Within HSE12s, W2P in No. 140 (constrained to the W2B lattice) is found to have an electronic density of states near the Fermi level (within about 0.2 eV) of 0.402 states/eV per atom.
Within LDA, Ti4GeSi in No. 97 is found to have an electronic density of states near the Fermi level (within about 0.2 eV) of 0.524 states/eV per atom.
RuMo2Al in Ama2 was studied in PBEsol, where its electronic density of states near the Fermi level (within about 0.2 eV) equals 0.739 states/eV per atom, its shear modulus (VRH average) equals 109.7 GPa, its Hill Young's modulus EH equals 286.3 GPa, its νH equals 0.305, its longitudinal wave velocity of the polycrystalline aggregate equals 6.533 km/s and its isotropic aggregate VS equals 3.459 km/s.
Within PBEsol, In2Se in P-3m1 is found to have an electronic density of states near the Fermi level (within about 0.2 eV) of 0.311 states/eV per atom and a Fermi velocity averaged over the Fermi surface of 9.124 10⁵ m/s.